LDA run on rhombohedral Ag3NO3Se in R3c, substitutional P on the N site, 1-in-4 replacement (remark: doubtful: it includes the strain energy of another functional's geometry) finished: substitution energy = -0.85 eV
r2SCAN+D3(BJ)-ATM run on trigonal KNaPH in P3m1 finished: electron effective mass = 0.32 m_e
HISS run on rhombohedral Co3GaAl3 in R-3m, substitutional Pb on the Ga site, 1-in-4 replacement finished: density of states within about 0.4 eV of the Fermi level = 0.277 states/eV per atom, spin polarisation near the Fermi level = -4.89 %, net spin moment of the cell = 11.19 μB, largest spin moment on one atom = 1.090 μB
HSE06 run on tetragonal Pt7SnSb2(1 0 0) surface in I4/mmm, slab thickness = 4.0 Å finished: work function = 5.08 eV
PBEsol run on Hf3Mn2Fe in P4/mmm finished: transverse speed of sound in a polycrystal = 2.442 km/s, elastic Debye temperature = 328.8 K
LDA run on monoclinic CaNi2In2 in C2/m finished: density of states within about 0.2 eV of the Fermi level = 0.639 states/eV per atom
MACE-MPA-0 (machine-learned potential) run on orthorhombic Nb2Ni2GeSi(0 1 0) surface in Pmc2_1, slab thickness = 14.2 Å finished: surface energy = 2.12 J/m2
r²SCAN run on monoclinic HfSn3S6Se2 in C2/m, substitutional P on the S site (next to 3 Sn), 1-in-12 replacement finished: lattice constant a = 12.87 Å, lattice constant b = 7.608 Å, lattice constant c = 7.368 Å, mean distance from the doped site to its 3 nearest neighbours = 2.593 Å, change in volume per atom = 0.968 %
PBEsol run on tetragonal Mg2Rh2Si in P4/mbm finished: density of states within about 0.4 eV of the Fermi level = 0.399 states/eV per atom
PBEsol run on hexagonal MgNi(10-10) surface in P6_3/mmc, slab thickness = 8.6 Å finished: work function = 3.94 eV
PBEsol run on tetragonal CaNiPN(1 0 0) surface in P4/nmm, slab thickness = 5.4 Å finished: surface energy = 1.40 J/m2
HSE06 run on monoclinic Pb7S4Se3 in C2/m, neutral vacancy on the S sublattice (site 2 of 2), cell size N_atoms = 42 finished: calculated widest gap near the Fermi level = 0.475 eV, calculated gap between filled and empty levels = 0.475 eV
PBEsol run on monoclinic ScRhPt2 in C2/m finished: lattice constant a = 5.514 Å, lattice constant b = 5.514 Å, lattice constant c = 3.970 Å, density = 14.81 g/cm³, mean distance to the nearest neighbour = 2.757 Å, mean distance from Rh to its 12 nearest neighbours = 2.774 Å
PET-MAD-S 1.6 (machine-learned potential) run on tetragonal Ba5Sr4(1 0 0) surface in I4/mmm, slab thickness = 21.5 Å finished: surface energy = 0.34 J/m2
SevenNet-l3i5 (machine-learned potential) run on orthorhombic La5Sn3O in Fmmm, substitutional F on the O site, 1-in-4 replacement finished: substitution energy = 0.50 eV
r²SCAN run on tetragonal Fe4TiSi3 in P4/mmm, substitutional As on the Si site (site 1 of 3), 1-in-12 replacement finished: lattice constant a = 3.942 Å, lattice constant c = 5.551 Å, mean distance from the doped site to its 8 nearest neighbours = 2.387 Å, change in volume per atom = 0.883 %